Relaxed structures from a DFT study of Ta on Hf's site next to a vacancy of O in HfZrO4 (Pc); polar orthorhombic phase, Hf and Zr in alternate (001) planes, on the O site with 2 Zr at 2.04 to 2.16 Å and 1 Hf at 2.13 Å

They can include metastable forms, forms that only their symmetry keeps from distorting, and reference structures, such as a clean host or a free molecule. Many lattices were held, and may come from another functional. Learned potentials proposed many of the starting structures, and made any amorphous part.

A supercell with the defect (23 Hf, 95 O, 1 Ta and 24 Zr atoms, charge -3), relaxed in r2SCAN:
143
Lattice="-5.2731 -10.1022 5.0861 -5.25 5.0511 -10.1482 5.2808 -5.0511 -10.1641" pbc="T T T"
Zr -0.128 -1.12 -17.808
O -1.39 0.169 -16.489
O -1.415 -4.887 -16.449
O -0.709 -2.203 -15.947
Hf 0.159 -3.897 -15.229
Hf -2.431 -1.178 -15.227
Hf -2.591 -6.405 -15.05
Ta -5.045 -8.418 -14.644
O -3.805 -0.174 -13.959
O -1.173 0.203 -13.985
O -3.765 -5.118 -13.916
O -1.158 -4.859 -13.921
O 0.695 -2.882 -13.427
O -4.548 -2.847 -13.403
O -1.921 -2.14 -13.418
O -1.889 -7.165 -13.255
Zr -2.855 -8.885 -12.694
Zr -5.255 -6.384 -12.738
Zr -0.098 -6.225 -12.674
Zr 2.518 -3.863 -12.69
Zr -2.731 -3.843 -12.654
Zr -0.122 -1.171 -12.716
Zr -2.768 1.205 -12.679
O 3.755 -5.019 -11.528
O -3.971 -10.368 -11.391
O -1.338 -9.922 -11.397
O -3.961 -5.231 -11.379
O 1.211 -5.217 -11.383
O -1.367 -4.839 -11.379
O -4.027 -0.205 -11.398
O -1.383 0.187 -11.424
O -3.346 -7.889 -10.865
O 1.901 -2.835 -10.9
O -5.971 -2.204 -10.858
O -0.718 -2.186 -10.88
O -5.983 -7.241 -10.838
O -0.683 -7.227 -10.801
O -3.346 -2.838 -10.838
O -3.303 2.118 -10.8
Hf -2.423 -11.283 -10.175
Hf -5.071 -8.934 -10.217
Hf 0.196 -8.944 -10.156
Hf -2.423 -6.209 -10.157
Hf 2.834 -6.234 -10.169
Hf -5.078 -3.905 -10.162
Hf 0.19 -3.862 -10.158
Hf -2.447 -1.151 -10.153
Hf -5.067 1.158 -10.122
O -3.818 -10.287 -8.901
O -1.189 -9.913 -8.885
O 1.439 -5.251 -8.886
O -3.814 -5.238 -8.873
O -6.445 -4.884 -8.885
O -1.183 -4.852 -8.87
O 4.055 -4.864 -8.925
O -3.819 -0.197 -8.859
O -6.443 0.158 -8.856
O -1.184 0.195 -8.905
O -1.935 -12.269 -8.375
O -4.564 -7.932 -8.362
O 0.749 -2.867 -8.362
O -1.916 -2.177 -8.361
O 0.706 -7.939 -8.336
O -7.199 -7.216 -8.338
O -1.937 -7.206 -8.322
O 3.347 -7.239 -8.347
O -4.576 -2.893 -8.318
O -7.206 -2.203 -8.327
O -4.562 2.191 -8.335
Zr -0.131 -11.321 -7.615
Zr -2.781 -8.92 -7.634
Zr 2.508 -8.94 -7.567
Zr -0.137 -6.251 -7.613
Zr -5.407 -6.239 -7.615
Zr -8.121 -3.918 -7.587
Zr -2.785 -3.861 -7.609
Zr 2.498 -3.894 -7.642
Zr -0.144 -1.182 -7.641
Zr -2.798 1.207 -7.602
Zr -5.469 -1.217 -7.544
O -9.135 -5.466 -6.458
O -1.404 0.167 -6.365
O -4.032 -10.278 -6.343
O 1.188 -10.298 -6.299
O -1.412 -9.889 -6.34
O -4.021 -5.252 -6.325
O 1.229 -5.234 -6.33
O -1.402 -4.854 -6.321
O -6.632 -4.838 -6.329
O -4.056 -0.206 -6.308
O -0.771 -12.325 -5.913
O -8.794 -2.9 -5.874
O -3.357 -7.898 -5.801
O 1.901 -7.891 -5.792
O -5.998 -7.245 -5.798
O -0.715 -7.245 -5.786
O -3.38 -2.84 -5.807
O 1.921 -2.846 -5.83
O -0.72 -2.206 -5.829
O -3.344 2.159 -5.77
O -6.073 -2.233 -5.716
Hf -2.414 -11.267 -5.113
Hf -5.082 -8.915 -5.082
Hf -7.75 -6.187 -5.09
Hf -2.441 -6.227 -5.08
Hf -5.093 -3.894 -5.073
Hf 0.192 -3.861 -5.069
Hf -2.447 -1.17 -5.079
Hf 0.177 -8.942 -5.05
O -9.175 -5.138 -3.862
O -1.189 0.191 -3.856
O -3.814 -10.314 -3.828
O -1.197 -9.948 -3.82
O -3.828 -5.243 -3.809
O -6.483 -4.864 -3.819
O -1.189 -4.878 -3.81
O -3.811 -0.198 -3.791
O -1.785 -12.424 -3.433
O -4.573 -7.939 -3.279
O -1.932 -7.233 -3.281
O -4.574 -2.895 -3.26
O 0.699 -2.88 -3.268
O -1.928 -2.218 -3.329
O -7.232 -7.196 -3.244
Zr -2.75 -8.948 -2.554
Zr -5.431 -6.223 -2.537
Zr -0.151 -6.234 -2.528
Zr -2.777 -3.871 -2.533
Zr -0.156 -1.148 -2.501
O -4.032 -10.302 -1.298
O -1.408 -9.894 -1.246
O -4.026 -5.26 -1.245
O -1.415 -4.879 -1.238
O -3.352 -7.909 -0.755
O -6.003 -7.277 -0.754
O -3.366 -2.849 -0.746
O -0.722 -2.245 -0.715
Hf -2.432 -11.266 -0.017
Hf -5.082 -8.945 -0.042
Hf -2.459 -6.253 0.019
O -3.851 -10.272 1.197
O -3.816 -5.229 1.283
O -4.572 -7.919 1.715
